Computed values

CsLiAl4Sb2Te4 (I-4m2, #119), temperature: 300, doping: 20 / r2SCAN's bands with HSE06's correction to the gap (with spin-orbit coupling) / theoretical signed energy gap Eg including SOC (negative for overlapping bands): 1.63 eV
InNbN2 (P6_3/mmc, #194), temperature: 300, doping: 20 / r2SCAN's bands with HSE06's correction to the gap (with spin-orbit coupling) / theoretical signed energy gap Eg including SOC (negative for overlapping bands): 0.56 eV
KZr2N3 (P-3m1, #164), temperature: 300, doping: 20 / r2SCAN's bands with HSE06's correction to the gap (with spin-orbit coupling) / theoretical signed energy gap Eg including SOC (negative for overlapping bands): 2.64 eV
Rb13Ag2P5 (P6_3/mmc, #194), temperature: 300, doping: 20 / r2SCAN's bands with HSE06's correction to the gap (with spin-orbit coupling) / theoretical signed energy gap Eg including SOC (negative for overlapping bands): 0.75 eV
Ba3BiO5 (C2, #5), temperature: 300, doping: 20 / r2SCAN meta-GGA / theoretical signed energy gap Eg including SOC (negative for overlapping bands): 0.36 eV